| formula | case | theory | remark | D_0 [eV] |
|---|---|---|---|---|
| dissociation of gaseous AsH<sub>2</sub>(SH) into AsH<sub>2</sub> and SH | - | PBE0-D3(BJ)//ωB97X-D3(BJ) | not checked against measurements | 2.58 |
| H atom loss from gaseous C<sub>6</sub>HF<sub>5</sub> to form C<sub>6</sub>F<sub>5</sub> | parent molecule: pentafluorobenzene | r2SCAN-D4//ωB97X-D3(BJ) | not checked against measurements | 4.84 |
| gas-phase dissociation Ni(CO)3(NMe3) → Ni(CO)3 + NMe3 | - | PBE0-D3(BJ)//ωB97X-D3(BJ) | not checked against measurements | 0.72 |
| gas-phase dissociation Ir(hfac)(cod) → Ir(cod) + hfac | cod: 1,5-cyclooctadiene, hfac: hexafluoroacetylacetonato | B2GP-PLYP-D3(BJ)//ωB97X-D3(BJ) | not checked against measurements | 5.72 |
| the gas-phase dissociation YH(OMe)2 → YH(OMe) + OCH3 | - | r2SCAN-D4//ωB97X-D3(BJ) | not checked against measurements | 4.68 |
| dissociation of gaseous SnF<sub>4</sub>(CO) into SnF<sub>4</sub> and CO | - | ωB97M-V//ωB97X-D3(BJ) | not checked against measurements | 0.25 |
| gas-phase dissociation ZrCp2Me2 → ZrCpMe2 + Cp | - | ωB97M-V//ωB97X-D3(BJ) | not checked against measurements | 4.35 |
| the gas-phase dissociation Ir(hfac)(cod) → Ir(hfac) + cod | cod: 1,5-cyclooctadiene, hfac: hexafluoroacetylacetonato | ωB97M-V//ωB97X-D3(BJ) | not checked against measurements | 5.10 |
| fragmentation of AsI into arsenic and iodine atoms in the vapor phase | - | CCSD(T)//ωB97X-D3(BJ) | not checked against measurements | 1.91 |
| O atom loss from gaseous RuOF to form RuF | - | B2GP-PLYP-D3(BJ)//ωB97X-D3(BJ) | not checked against measurements; a ground state's spin is unsure; spin-contaminated | 5.35 |
| gas-phase dissociation AlMe3(AsH3) → AlMe3 + AsH3 | - | CCSD(T)//ωB97X-D3(BJ) | not checked against measurements | 0.30 |
| gas-phase dissociation RuMeCl → RuCl + CH3 | - | PBE0-D3(BJ)//ωB97X-D3(BJ) | not checked against measurements; a ground state's spin is unsure | 2.23 |
| gas-phase dissociation ZnMe(OH) → Zn(OH) + CH3 | - | PBE0-D3(BJ)//ωB97X-D3(BJ) | not checked against measurements | 3.14 |
| gas-phase dedimerization of (CuCl)2 to 2 CuCl | - | CCSD(T)//ωB97X-D3(BJ) | not checked against measurements | 2.34 |
| gas-phase dissociation Rh(allyl)(CO)2 → Rh(CO)2 + allyl | - | r2SCAN-D4//ωB97X-D3(BJ) | not checked against measurements | 3.16 |
| O atom loss from gaseous SeOBr<sub>2</sub> to form SeBr<sub>2</sub> | - | B2GP-PLYP-D3(BJ)//ωB97X-D3(BJ) | not checked against measurements | 3.53 |
| Cl atom loss from gaseous GeF<sub>2</sub>Cl to form GeF<sub>2</sub> | - | CCSD(T)//ωB97X-D3(BJ) | not checked against measurements | 1.57 |
| scission of the bond to F in gaseous CF<sub>2</sub>=CH yielding C<sub>2</sub>HF | parent molecule: 2,2-difluorovinyl radical | B2GP-PLYP-D3(BJ)//ωB97X-D3(BJ) | not checked against measurements | 2.61 |
| gas-phase dissociation SnCl4(PMe3) → SnCl4 + PMe3 | - | PBE0-D3(BJ)//ωB97X-D3(BJ) | not checked against measurements | 1.02 |
| the gas-phase dissociation AsOCl3 → AsOCl2 + Cl | - | B2GP-PLYP-D3(BJ)//ωB97X-D3(BJ) | not checked against measurements | 2.95 |
| F atom loss from gaseous PF<sub>2</sub>Cl to form PFCl | - | CCSD(T)//ωB97X-D3(BJ) | not checked against measurements | 5.32 |
| gas-phase dissociation AlCl(NEt2) → AlCl + NEt2 | - | PBE0-D3(BJ)//ωB97X-D3(BJ) | not checked against measurements | 1.88 |
| F atom loss from gaseous InF<sub>3</sub>(CO) to form InF<sub>2</sub>(CO) | - | B2GP-PLYP-D3(BJ)//ωB97X-D3(BJ) | not checked against measurements | 4.57 |
| Br atom loss from gaseous IrBr<sub>3</sub> to form IrBr<sub>2</sub> | - | B2GP-PLYP-D3(BJ)//ωB97X-D3(BJ) | not checked against measurements | 2.18 |